Calculated properties

formula  symmetry  functional  result
Sc2HfN3  P-3m1, no. 164  r2SCAN  Fermi-level density of states g(EF) in the presence of SOC 0.17 per eV per atom; cohesion energy calculated with SO coupling 6.88 eV/atom
MgAg2Au9  P4/mmm  r2SCAN  Fermi-level density of states g(EF) in the presence of SOC 0.28 per eV per atom
V2WRu3  P4/mmm, no. 123  r2SCAN  Fermi-level density of states g(EF) in the presence of SOC 0.86 per eV per atom; cohesion energy calculated with SO coupling 6.02 eV/atom
AmOAt  P4/nmm  r²SCAN+rVV10  Fermi-level density of states g(EF) in the presence of SOC 0.81 per eV per atom
Y4CuTeSe2  P2/m, no. 10  r²SCAN+rVV10  Fermi-level density of states g(EF) in the presence of SOC 0.57 per eV per atom
Ba2Pd12Sn7  P-3  r2SCAN  Fermi-level density of states g(EF) in the presence of SOC 0.51 per eV per atom
Ba2IrGa6  P-3m1, no. 164  r2SCAN  Fermi-level density of states g(EF) in the presence of SOC 0.39 per eV per atom
Ba3Pt  Cmcm, no. 63  r²SCAN+rVV10  Fermi-level density of states g(EF) in the presence of SOC 0.57 per eV per atom
Nb6WSn  Pm-3  r2SCAN  Fermi-level density of states g(EF) in the presence of SOC 0.60 per eV per atom
UNpGa  P-1, no. 2  r2SCAN  Fermi-level density of states g(EF) in the presence of SOC 1.38 per eV per atom
Y6SbAs3Se2  C2/m, no. 12  r²SCAN+rVV10  Fermi-level density of states g(EF) in the presence of SOC 0.29 per eV per atom
Mg6Ir11B5  Pmm2, no. 25  r2SCAN  Fermi-level density of states g(EF) in the presence of SOC 0.26 per eV per atom; cohesion energy calculated with SO coupling 5.55 eV/atom
Pa2Ru3Si  R-3m, no. 166  r2SCAN  Fermi-level density of states g(EF) in the presence of SOC 1.03 per eV per atom
BiSb9  Cm, no. 8  r²SCAN+rVV10  Fermi-level density of states g(EF) in the presence of SOC 0.03 per eV per atom
Ba2Sn2Bi2As  C2/m  r²SCAN+rVV10  Fermi-level density of states g(EF) in the presence of SOC 0.40 per eV per atom
TiTa2Si6  C222, no. 21  r2SCAN  Fermi-level density of states g(EF) in the presence of SOC 0.21 per eV per atom; cohesion energy calculated with SO coupling 5.78 eV/atom